Simulation summary

| compound | symmetry | method | remark | result |
|---|---|---|---|---|
| chalcopyrite silver aluminum sulfide | - | DFT-r2SCAN | - | elastic constant C44 24.09 GPa; Poisson's ratio (Hill average) 0.368; longitudinal speed of sound in a polycrystal 5.018 km/s; transverse speed of sound in a polycrystal 2.294 km/s; elastic Debye temperature 278.3 K |
| MnCuGa | P-6m2 | PET-OMat-S (machine-learned potential) | - | elastic constant C44 45.77 GPa; Poisson's ratio (Hill average) 0.267; longitudinal speed of sound in a polycrystal 4.778 km/s; transverse speed of sound in a polycrystal 2.696 km/s; elastic Debye temperature 374.6 K |
| MoRu2Co | P-6m2 | PET-OMat-S (machine-learned potential) | - | elastic constant C44 109.0 GPa; Poisson's ratio (Hill average) 0.290; longitudinal speed of sound in a polycrystal 5.862 km/s; transverse speed of sound in a polycrystal 3.187 km/s; elastic Debye temperature 443.5 K |
| Ni12Sn3Sb | P4/mmm | PET-OMat-S (machine-learned potential) | - | elastic constant C44 89.28 GPa; Poisson's ratio (Hill average) 0.304 |
| RhPt2Al4 | R-3m | PET-OMat-S (machine-learned potential) | - | elastic constant C44 80.68 GPa; Poisson's ratio (Hill average) 0.280; longitudinal speed of sound in a polycrystal 5.377 km/s; transverse speed of sound in a polycrystal 2.974 km/s; elastic Debye temperature 396.4 K |
| HgZn4STe4 | R3m | DFT-PBEsol | - | elastic constant C44 19.05 GPa; Poisson's ratio (Hill average) 0.319; longitudinal speed of sound in a polycrystal 3.582 km/s; transverse speed of sound in a polycrystal 1.848 km/s; elastic Debye temperature 204.5 K |
| Cd3Zn2S2Se3 | R3m | PET-MAD-S 1.6 (machine-learned potential) | - | elastic constant C44 17.63 GPa; Poisson's ratio (Hill average) 0.340; longitudinal speed of sound in a polycrystal 4.023 km/s; transverse speed of sound in a polycrystal 1.980 km/s; elastic Debye temperature 226.6 K |
| Co2Sn3 | P63/mmc | SevenNet-l3i5 (machine-learned potential) | - | elastic constant C44 38.89 GPa; Poisson's ratio (Hill average) 0.364; longitudinal speed of sound in a polycrystal 4.190 km/s; transverse speed of sound in a polycrystal 1.935 km/s; elastic Debye temperature 243.1 K |
| MnCr2O8 | P-3 | rVV10 | - | elastic constant C44 22.96 GPa; largest spin moment on one atom 2.345 μB; Poisson's ratio (Hill average) 0.176 |
| Sr6MgAg | I4/mmm | MACE-MPA-0 (machine-learned potential) | - | elastic constant C44 11.37 GPa; Poisson's ratio (Hill average) 0.265; longitudinal speed of sound in a polycrystal 2.927 km/s; transverse speed of sound in a polycrystal 1.655 km/s; elastic Debye temperature 154.7 K |
| AgCu8 | R-3 | EAM (force field) | - | elastic constant C44 40.52 GPa; Poisson's ratio (Hill average) 0.359; longitudinal speed of sound in a polycrystal 4.714 km/s; transverse speed of sound in a polycrystal 2.209 km/s; elastic Debye temperature 318.8 K |
| Rb2KTa3O9 | P3m1 | MACE-MPA-0 (machine-learned potential) | - | elastic constant C44 34.52 GPa; highest zone-centre vibration of the computed cell 851.0 cm⁻¹; Poisson's ratio (Hill average) 0.321; longitudinal speed of sound in a polycrystal 4.650 km/s; transverse speed of sound in a polycrystal 2.389 km/s; elastic Debye temperature 334.3 K |
| Ta4InC3 | P6_3/mmc | PET-OMat-S (machine-learned potential) | - | elastic constant C44 136.8 GPa; Poisson's ratio (Hill average) 0.253 |
| tetragonal LaVO4 | I41/amd | DFT-r2SCAN | - | elastic constant C44 37.41 GPa; Poisson's ratio (Hill average) 0.362; longitudinal speed of sound in a polycrystal 5.968 km/s; transverse speed of sound in a polycrystal 2.775 km/s; elastic Debye temperature 375.6 K |
| TiTa3W2N6 | P3m1 | SevenNet-l3i5 (machine-learned potential) | - | elastic constant C44 94.31 GPa; Poisson's ratio (Hill average) 0.283 |
| Ta6Nb | R-3 | SevenNet-0 (machine-learned potential) | - | elastic constant C44 16.53 GPa; Poisson's ratio (Hill average) 0.473; longitudinal speed of sound in a polycrystal 3.689 km/s; transverse speed of sound in a polycrystal 0.838 km/s; elastic Debye temperature 108.1 K |
| LaNiRhSn2 | P4/nmm | PET-OMat-S (machine-learned potential) | - | elastic constant C44 39.19 GPa; Poisson's ratio (Hill average) 0.338; longitudinal speed of sound in a polycrystal 4.156 km/s; transverse speed of sound in a polycrystal 2.057 km/s; elastic Debye temperature 248.3 K |
| V3N2 | R-3c | PET-OMAD-S (machine-learned potential) | - | elastic constant C44 106.2 GPa; Poisson's ratio (Hill average) 0.326; longitudinal speed of sound in a polycrystal 8.068 km/s; transverse speed of sound in a polycrystal 4.097 km/s; elastic Debye temperature 645.6 K |
| L12 VPd3 | - | DFT-PBEsol | not the ground state | elastic constant C44 127.5 GPa; largest spin moment on one atom 1.314 μB; Poisson's ratio (Hill average) 0.300 |
| NaLiMgCoF6 | R3 | CAM-B3LYP | - | elastic constant C44 41.20 GPa; highest zone-centre vibration of the computed cell 505.2 cm⁻¹; largest spin moment on one atom 2.730 μB; energy of mixing from Li2MgCoF6 and Na2MgCoF6 in the R3 structure 13.90 meV/atom; Poisson's ratio (Hill average) 0.294; longitudinal speed of sound in a polycrystal 6.213 km/s |
| Pd4Au3Sn | I4/mmm | PET-OMAD-S (machine-learned potential) | - | elastic constant C44 74.99 GPa; Poisson's ratio (Hill average) 0.378; longitudinal speed of sound in a polycrystal 3.921 km/s; transverse speed of sound in a polycrystal 1.739 km/s; elastic Debye temperature 231.8 K |
| MgLa6Sn | P4/mmm | PET-OMat-S (machine-learned potential) | - | elastic constant C44 21.23 GPa; Poisson's ratio (Hill average) 0.295; longitudinal speed of sound in a polycrystal 2.926 km/s; transverse speed of sound in a polycrystal 1.576 km/s; elastic Debye temperature 163.4 K |
| ScMnSi | P4/nmm | MACE-MPA-0 (machine-learned potential) | - | elastic constant C44 63.27 GPa; Poisson's ratio (Hill average) 0.252; longitudinal speed of sound in a polycrystal 6.377 km/s; transverse speed of sound in a polycrystal 3.673 km/s; elastic Debye temperature 480.5 K |
| RbF2 | I4/mmm | DFT-PBEsol | - | elastic constant C44 8.55 GPa; Poisson's ratio (Hill average) 0.274; longitudinal speed of sound in a polycrystal 3.191 km/s; transverse speed of sound in a polycrystal 1.779 km/s; elastic Debye temperature 223.0 K |